DFT results

Within HSE06-D3(BJ)//r²SCAN+rVV10, the reaction O-H* + HfCl4 → O-HfCl3* + HCl at a full inhibitor layer of aniline (bound by aniline + NH2* → C6H6N* + NH3; 3.8 per nm²), less one molecule per cell, on amine-functionalized monoclinic HfO₂(001) bearing 3.8 bridging NH₂ and 3.8 bridging OH groups per square nanometer (slab cell with a surface area of 1.06 nm²) (remark: not checked against measurements; the slab has a lower form) is found to have a reaction energy (from the separated reactants to the separated products) of -0.83 eV.
Trimethylaluminium adsorbed on a full inhibitor layer of butanethiol (bound by BuSH → C4H9S* + ½ H2; 6.1 per nm²), less one molecule per cell, on clean W(110) (slab cell with a surface area of 1.48 nm²) was studied in rev-vdW-DF2//r²SCAN+rVV10 (remark: not checked against measurements; the reference layer relaxed to a lower form), where its molecular adsorption energy (negative if bound) equals -0.38 eV.
Within r²SCAN+rVV10, the reaction O-H* + Hf(MeCp)2Me(OMe) → O-Hf(MeCp)2(OMe)* + CH4 (Hf(MeCp)2Me(OMe) = methoxo(methyl)bis(methylcyclopentadienyl)hafnium) on TiN(111) terminated by a full O overlayer where the next N plane would sit, with one H per three O (slab cell with a surface area of 1.62 nm²) is found to have a length of the new Hf-O bond in the product of 2.22 Å.
The reaction O-H* + Ni(dmap)2 → O-Ni(dmap)* + Hdmap (Ni(dmap)2 = bis(1-dimethylamino-2-propoxo)nickel) on SiOCH model surface of methylated a-SiO₂ (2.8 Si-CH₃/nm², 1.4 OH/nm²) (slab cell with a surface area of 1.45 nm²) was studied in HSE06-D3(BJ)//r²SCAN+rVV10 (remark: r2SCAN+rVV10 missed its lab check on barriers; a lower path may exist; a spin crossing wasn't calculated; one patch of a glass that a learned potential made; the slab may have a lower form), where its activation barrier (from the adsorbed state) equals 0.25 eV and its transition-state energy (relative to the separated reactants) equals -1.20 eV.
The reaction C4H11O3Si* + H2O → Si(nBu)(OH)3 + OH* at a full inhibitor layer of butyltrihydroxysilane (bound by Si(nBu)(OH)3 → SiC4H11O3* + ½ H2; 5.4 per nm²) on clean Cu(111) (slab cell with a surface area of 1.48 nm²) was studied in RPBE//r²SCAN+rVV10 (remark: r2SCAN+rVV10 missed its lab check on layers' densities and losses; a higher saddle may lie on the way; a lower path may exist), where its transition-state energy (relative to the separated reactants) equals 0.82 eV and its largest barrier from a minimum on the path itself equals -0.04 eV.
Within optB88-vdW//r²SCAN+rVV10, the reaction TiI4 → TiI3* + I* at a full inhibitor layer of aniline (bound by aniline → C6H6N* + ½ H2; 1.9 per nm²), less one molecule per cell, on clean Ru(0001) (slab cell with a surface area of 1.57 nm²) (remark: not checked against measurements; an unconfirmed saddle; other bonds change too) is found to have a transition-state energy (relative to the separated reactants) of -4.95 eV.
WCl5 adsorbed on clean Mo(110) (slab cell with a surface area of 1.12 nm²) was studied in transition-state theory on r²SCAN+rVV10, where its Arrhenius activation energy of molecular desorption (250 °C) equals 5.95 eV, its log10 of the prefactor of molecular desorption in s⁻¹ (250 °C) equals 18.0, its log10 of the rate constant of molecular desorption in s⁻¹ (150 °C) equals -52.9, its log10 of the rate constant of molecular desorption in s⁻¹ (250 °C) equals -39.3, its log10 of the rate constant of molecular desorption in s⁻¹ (350 °C) equals -30.1 and its log10 of the rate constant of molecular desorption in s⁻¹ (450 °C) equals -23.5.